## TiN (Fm-3m), free-standing 0.83 nm diameter [100] nanowire, 24 atoms per repeat, as Ti12N12
RPBE on rescaled r2SCAN geometries results
remark: not checked against measurements
energy per atom relative to the bulk crystal at 0 K: 0.397 eV atom⁻¹
excess energy per unit nominal surface area at 0 K: 1.36 J m⁻²

## IrSi (Pnma), free-standing 0.44 nm diameter [100] nanowire, 6 atoms per repeat, as Ir3Si3
RPBE on rescaled r2SCAN geometries results
remark: not checked against measurements; partly reconstructed from the ideal cut
energy per atom relative to the bulk crystal at 0 K: 1.546 eV atom⁻¹
excess energy per unit nominal surface area at 0 K: 1.89 J m⁻²

## Mo (Im$\bar{3}$m, #229), suspended (110)-oriented film, 0.89 nm in thickness,, 4-atomic-layer-thick film
DFT-r2SCAN results
remark: not checked against measurements
energy per atom relative to the bulk crystal at 0 K: 0.671 eV atom⁻¹
excess energy per unit nominal surface area at 0 K: 3.05 J m⁻²

## AlRh (Pm$\bar{3}$m, #221), freestanding [100]-oriented nanowire, 1.16 nm in diameter,, 24-atom Al$_{12}$Rh$_{12}$ repeat unit
RPBE on rescaled r2SCAN geometries results
remark: not checked against measurements
energy per atom relative to the bulk crystal at 0 K: 0.565 eV atom⁻¹
excess energy per unit nominal surface area at 0 K: 1.94 J m⁻²

## Al (Fm$\bar{3}$m, #225), freestanding [111]-oriented nanowire, 0.75 nm in diameter,, 19-atom repeat unit
PBEsol on rescaled r2SCAN geometries results
remark: not checked against measurements
energy per atom relative to the bulk crystal at 0 K: 0.679 eV atom⁻¹
excess energy per unit nominal surface area at 0 K: 1.26 J m⁻²

## Co (P6$_{3}$/mmc, #194), suspended (0001)-oriented film, 0.79 nm in thickness,, 4-atomic-layer-thick film
RPBE on rescaled PBEsol geometries results
remark: not checked against measurements
energy per atom relative to the bulk crystal at 0 K: 0.315 eV atom⁻¹
excess energy per unit nominal surface area at 0 K: 1.84 J m⁻²

## NiSi2 (Fm-3m), free-standing 3.11 nm thick (111) film, 30 atomic layers, both faces Si-terminated and cut 0.78 Å above the next Ni layer
PBEsol on rescaled r2SCAN geometries results
remark: not checked against measurements
energy per atom relative to the bulk crystal at 0 K: 0.064 eV atom⁻¹
excess energy per unit nominal surface area at 0 K: 1.23 J m⁻²

## CoSi$_{2}$ (Fm$\bar{3}$m, #225), suspended (100)-oriented film, 3.1 nm in thickness,, 23 atomic layers, symmetric Si termination
RPBE on rescaled r2SCAN geometries results
remark: not checked against measurements
excess energy with respect to bulk at 0 K with diamond-cubic silicon as the reference for surplus atoms: 0.083 eV atom⁻¹
nominal-area surface energy γ (0 K, excess atoms at the chemical potential of bulk Si in the diamond structure): 1.60 J m⁻²

## Ag (Fm-3m), free-standing 0.56 nm diameter [111] nanowire, 10 atoms per repeat
PBEsol on rescaled r2SCAN geometries results
remark: not checked against measurements; partly reconstructed from the ideal cut
energy per atom relative to the bulk crystal at 0 K: 0.920 eV atom⁻¹
excess energy per unit nominal surface area at 0 K: 1.22 J m⁻²

## CW (P$\bar{6}$m2, #187), suspended (0001)-oriented film, 2.41 nm in thickness,, 17 atomic layers, symmetric W termination
RPBE on rescaled r2SCAN geometries results
remark: not checked against measurements
energy per atom relative to the bulk crystal at 0 K (excess atoms referenced to W metal): 0.171 eV atom⁻¹
excess energy normalised by nominal surface area (T = 0 K, extra atoms referred to tungsten metal): 3.12 J m⁻²

## CuAl2 (I4/mcm), free-standing 0.8 nm diameter [110] nanowire, 30 atoms per repeat, as Al20Cu10
PBEsol on rescaled r2SCAN geometries results
remark: not checked against measurements
energy per atom relative to the bulk crystal at 0 K: 0.674 eV atom⁻¹
excess energy per unit nominal surface area at 0 K: 1.51 J m⁻²

## W (Im$\bar{3}$m, #229), suspended (110)-oriented film, 0.45 nm in thickness,, 2-atomic-layer-thick film
DFT-r2SCAN results
remark: not checked against measurements
energy per atom relative to the bulk crystal at 0 K: 1.489 eV atom⁻¹
excess energy per unit nominal surface area at 0 K: 3.35 J m⁻²

## NTa (P$\bar{6}$m2, #187), freestanding [0001]-oriented nanowire, 1.07 nm in diameter,, 24-atom Ta$_{12}$N$_{12}$ repeat unit
PBEsol on rescaled r2SCAN geometries results
remark: not checked against measurements
energy per atom relative to the bulk crystal at 0 K: 0.724 eV atom⁻¹
excess energy per unit nominal surface area at 0 K: 2.90 J m⁻²

## Au (Fm$\bar{3}$m, #225), suspended (111)-oriented film, 1.91 nm in thickness,, 8-atomic-layer-thick film
DFT-r2SCAN results
remark: not checked against measurements
energy per atom relative to the bulk crystal at 0 K: 0.100 eV atom⁻¹
excess energy per unit nominal surface area at 0 K: 0.87 J m⁻²

## NiSi (Pnma, #62), suspended (010)-oriented film, 1.84 nm in thickness,, 11-atomic-layer-thick film
RPBE on rescaled r2SCAN geometries results
remark: not checked against measurements
energy per atom relative to the bulk crystal at 0 K: 0.137 eV atom⁻¹
excess energy per unit nominal surface area at 0 K: 1.64 J m⁻²

## MoSi$_{2}$ (I4/mmm, #139), suspended (110)-oriented film, 0.68 nm in thickness,, 3-atomic-layer-thick film
PBEsol on rescaled r2SCAN geometries results
remark: not checked against measurements
energy per atom relative to the bulk crystal at 0 K: 0.592 eV atom⁻¹
excess energy per unit nominal surface area at 0 K: 2.42 J m⁻²

## AlNi (Pm$\bar{3}$m, #221), freestanding [110]-oriented nanowire, 0.94 nm in diameter,, 24-atom Al$_{12}$Ni$_{12}$ repeat unit
RPBE on rescaled r2SCAN geometries results
remark: not checked against measurements
energy per atom relative to the bulk crystal at 0 K: 0.592 eV atom⁻¹
excess energy per unit nominal surface area at 0 K: 1.83 J m⁻²

## Rh (Fm$\bar{3}$m, #225), freestanding [111]-oriented nanowire, 1.06 nm in diameter,, 42-atom repeat unit
RPBE on rescaled r2SCAN geometries results
remark: not checked against measurements
energy per atom relative to the bulk crystal at 0 K: 0.750 eV atom⁻¹
excess energy per unit nominal surface area at 0 K: 2.25 J m⁻²

## NbSi$_{2}$ (P6$_{2}$22, #180), freestanding [2$\bar{1}$$\bar{1}$0]-oriented nanowire, 0.48 nm in diameter,, 6-atom Nb$_{2}$Si$_{4}$ repeat unit
DFT-r2SCAN results
remark: not checked against measurements; partly reconstructed from the ideal cut
energy per atom relative to the bulk crystal at 0 K: 1.410 eV atom⁻¹
excess energy per unit nominal surface area at 0 K: 1.86 J m⁻²

## Pt (Fm$\bar{3}$m, #225), suspended (110)-oriented film, 1.8 nm in thickness,, 13-atomic-layer-thick film
r2SCAN on rescaled PBEsol geometries results
remark: not checked against measurements
energy per atom relative to the bulk crystal at 0 K: 0.219 eV atom⁻¹
excess energy per unit nominal surface area at 0 K: 2.07 J m⁻²

## TiAl (P4/mmm), free-standing 0.46 nm thick (111) film, indices of the four-atom cell, 2 atomic layers
RPBE on rescaled r2SCAN geometries results
remark: not checked against measurements
energy per atom relative to the bulk crystal at 0 K: 0.684 eV atom⁻¹
excess energy per unit nominal surface area at 0 K: 1.54 J m⁻²

## AlCo (Pm$\bar{3}$m, #221), freestanding [100]-oriented nanowire, 0.45 nm in diameter,, 4-atom Al$_{2}$Co$_{2}$ repeat unit
DFT-PBEsol results
remark: not checked against measurements
energy per atom relative to the bulk crystal at 0 K: 1.836 eV atom⁻¹
excess energy per unit nominal surface area at 0 K: 2.94 J m⁻²

## Si$_{2}$W (I4/mmm, #139), freestanding [001]-oriented nanowire, 0.63 nm in diameter,, 18-atom W$_{6}$Si$_{12}$ repeat unit
PBEsol on rescaled r2SCAN geometries results
remark: not checked against measurements
energy per atom relative to the bulk crystal at 0 K: 1.403 eV atom⁻¹
excess energy per unit nominal surface area at 0 K: 2.63 J m⁻²

## Ir (Fm-3m), free-standing 1.36 nm thick (110) film, 10 atomic layers
PBEsol on rescaled r2SCAN geometries results
remark: not checked against measurements
energy per atom relative to the bulk crystal at 0 K: 0.433 eV atom⁻¹
excess energy per unit nominal surface area at 0 K: 3.34 J m⁻²